Computed values

## C substituting for O near the a-HfO2/a-InGa3Zn2O8 interface, in the amorphous HfO2, 0.1 Å away from interface 1
HISS results
remark: one site in one model; one charge is only metastable; includes a wider rearrangement of the stack; the same calculation in HSE06 missed its lab check
defect level (+6/+4) above EV of a-InGa3Zn2O8: 4.10 eV
defect level (+1/0) above EV of a-InGa3Zn2O8: 4.55 eV
defect level (0/-1) above EV of a-InGa3Zn2O8: 4.34 eV